DFT results

TM predicts that Ga2ZnPt2 (P-3m1) has a volume of 16.0 A^3/atom.